DFT results

calcite-type aluminium orthoborate was studied in GW (G0W0@PBE), where its computed band gap Eg equals 8.46 eV.